HSE gives Ag4AuSbTe4 (Cmc21) a calculated min. direct gap of 0.48 eV. As measured, TlInTe2 (I4/mcm) has a band gap of 0.86 eV (indirect). HSEsol gives tetragonal TlInTe2 (I4/mcm) a calculated VBM–CBM gap of 0.83 eV. GGA-PBE predicts that tetragonal rubidium silver vanadium sulfide RbAg₂VS₄ (#121) has a ρ_calc of 4.01 g/cm3, an energy relative to competing phases of 51 meV/atom and a cohesive energy per atom of 3.58 eV per atom. r²SCAN predicts that orthorhombic manganese cobalt boride Mn₃Co₃B₂ (#38) has a volume of 10.2 Å3/atom. r²SCAN predicts that Rb2NaIrF6 (Fm-3m) has a ρ_calc of 5.40 g/cm3, an energy relative to competing phases of -28 meV/atom and a cohesive energy per atom of 4.05 eV per atom. r²SCAN predicts that trigonal bismuth ruthenium technetium oxide BiRuTcO₆ (#163) has a maximum local moment m_max of 1.46 μ_B and a saturation magnetisation μ_0M_s of 0.00 T. r²SCAN gives monoclinic lithium strontium nickel fluoride LiSrNiF₆ (#15) a formation energy from the elements of -3.00 eV per atom. r²SCAN predicts that tetragonal MnFeAs (P4/nmm) has a ρ_calc of 7.03 g/cm3, a cohesive energy per atom of 3.88 eV per atom and a Fermi-level density of states of 0.339 per eV per atom. r²SCAN predicts that orthorhombic rubidium niobate (RbNbO₃) (#63) has a formation energy from the elements of -2.69 eV per atom. r²SCAN predicts that monoclinic cesium silicide Cs₄Si₅ (#8) (no spin) has a volume of 42.2 Å3/atom. r²SCAN gives rhombohedral iron zinc carbide Fe₃ZnC (#166) a formation energy from the elements of 0.09 eV per atom. r²SCAN+rVV10 gives orthorhombic rubidium aluminum molybdenum iodide RbAlMoI₇ (#36) a formation energy from the elements of -0.81 eV per atom. r²SCAN+rVV10 predicts that CuI2Cl4 (Iba2) has a formation energy from the elements of -0.41 eV per atom. r²SCAN+rVV10 predicts that tetragonal SrBiO₂Cl (#141) has a formation energy from the elements of -2.30 eV per atom. r²SCAN+D4 gives triclinic zirconium niobium iodide ZrNbI₅ (#1) a formation energy from the elements of -0.86 eV per atom. When PtSnS (orthorhombic) is measured, the density is 10.06 g/cm³ (X-ray density). r²SCAN+rVV10 gives PtSnS (R3) a ρ_calc of 9.94 g/cm3, an energy relative to competing phases of -118 meV/atom and a cohesive energy per atom of 4.90 eV per atom.